DFT results

| crystal | symmetry | functional | result |
|---|---|---|---|
| Cs$_4$Ca$_3$PuCl$_{12}$ | Im-3m | r2SCAN+U | energy above the ground-state hull 5 meV atom⁻¹; crystal density 3.34 g/cc |
| Rb$_3$CdB$_5$O$_{10}$ | P2$_1$/c | r²SCAN | K$_0$ 31 GPa |
| C$_{16}$H$_{18}$N$_4$O$_4$ | P-1 | r2SCAN+rVV10 | DOS effective mass m$_d$* of the conduction band 3.7 m0; effective density of states in the conduction band at room temperature 1.8e+20 cm^-3; spacing of the two lowest CBs 1.44 eV; hole eff. mass 7.3 m0; m$_h$* (DOS) 11 m0; effective density of states at the valence band edge at room temperature 8.5e+20 cm^-3 |
| CaFeAl3 | Pm-3m | r²SCAN | mean Bader charge on calcium atoms 1.31 e; mean Bader charge on iron atoms -4.65 e; mean Bader charge on aluminum atoms 1.12 e |
| BaTe$_2$ | C2/c | r2SCAN+rVV10 | shortest Te–Te bond length 2.84 Å; closest Ba–Te contact distance 3.51 Å |
| BaPd$_2$SnBi | P2$_1$/m | r2SCAN+rVV10 | V/N 25.1 Å³ per atom |
| ZrAgZn | P-6m2 | r²SCAN | EFG tensor eigenvalue V$_{zz}$ for Zn 6.16 ×10²¹ V/m²; asymmetry parameter η of the Zn EFG tensor 0.00; size of the Zn NMR quadrupolar coupling C$_Q$ 18.2 MHz; highest Zn NQR frequency 5.45 MHz |
| AgTcCl$_5$ | P-1 | r2SCAN+rVV10 | closest Tc–Cl contact distance 2.33 Å; closest Ag–Cl contact distance 2.59 Å |